Cu6Ni2Al3GeS12 [I-4, #82]; r²SCAN; net magnetic moment 0.00 μB per atom
Sr3NiO4 [I4/mmm, #139]; r²SCAN+U; net magnetic moment 0.00 μB per atom
Mn4Rh3Pt [I4/mmm, #139]; r²SCAN (remark: the magnetic order is undecided); net magnetic moment 0.00 μB per atom
Ga2TeF4 [P2_1, #4]; r²SCAN+rVV10; net magnetic moment 0.00 μB per atom
Sc7Zr2S11 [P-1, #2]; r²SCAN; net magnetic moment 0.00 μB per atom
scandium digermanide [Cmcm, #63]; r²SCAN; net magnetic moment 0.00 μB per atom
Cr4Pd [I4/m, #87]; optB86b-vdW; net magnetic moment 0.00 μB per atom
LaRh [Cmcm, #63]; r²SCAN; net magnetic moment 0.00 μB per atom
gadolinium aluminum garnet [Ia-3d, #230]; r²SCAN (remark: the magnetic order is undecided); net magnetic moment 0.00 μB per atom
Cu10In4Ga5AlS20 [I-4]; r²SCAN; net magnetic moment 0.00 μB per atom
Ag2TaNbTe5 [C2/m, #12]; r²SCAN+rVV10; net magnetic moment 0.00 μB per atom
Ba2LuO5 [P2, #3]; r²SCAN (remark: the magnetic order is undecided); net magnetic moment 0.06 μB per atom
Ti5Fe2GaC5 [P4/mmm, #123]; GGA-PBEsol; net magnetic moment 0.00 μB per atom
MoMn4OsZn2C [Pmmm, #47]; r²SCAN; net magnetic moment 1.37 μB per atom
Cd2Ga3P3Se2 [Imm2]; r²SCAN+rVV10; net magnetic moment 0.00 μB per atom
ZnTiSb2O6 [P2/c, #13]; r²SCAN+rVV10; net magnetic moment 0.00 μB per atom
CaBi(PO4)Cl2 [P-1]; r²SCAN; net magnetic moment 0.00 μB per atom
CrNi2Ga2 [P4/nmm, #129]; r²SCAN; net magnetic moment 0.00 μB per atom
CoSnNbO6 [P2_1, #4]; r²SCAN+U+rVV10; net magnetic moment 0.00 μB per atom
CuSn2Bi3 [P-3m1, #164]; r²SCAN+rVV10; net magnetic moment 0.00 μB per atom
lithium pertechnetate [P-1, #2]; r²SCAN; net magnetic moment 0.00 μB per atom
CrRh3O6 [R3]; r²SCAN+U; net magnetic moment 0.30 μB per atom
SrScO [P2/m]; r²SCAN; net magnetic moment 0.06 μB per atom
SrTiTeO5 [Pc, #7]; r²SCAN; net magnetic moment 0.00 μB per atom
Fe5Si3 [P6_3/mcm, #193]; r²SCAN; net magnetic moment 0.00 μB per atom [expt.: saturation moment per atom = 0.606 μB (D8_8 (Mn5Si3 type), 0 K)]
Zn5O4 [P3m1, #156]; r²SCAN; net magnetic moment 0.00 μB per atom
GaTiSbO6 [Imm2, #44]; r²SCAN+rVV10; net magnetic moment 0.00 μB per atom
Y3MgSn2 [P2_1/m, #11]; r²SCAN (remark: the magnetic order is undecided); net magnetic moment 0.20 μB per atom
CaHgTe2 [P-42_1m, #113]; r²SCAN+rVV10; net magnetic moment 0.00 μB per atom
Ni2Sc2O5 [P-1]; r²SCAN+U; net magnetic moment 0.00 μB per atom
AgHg6InSi4O4F24 [C2, #5]; r²SCAN; net magnetic moment 0.00 μB per atom
BaGeO2 [Cmcm, #63]; r²SCAN; net magnetic moment 0.00 μB per atom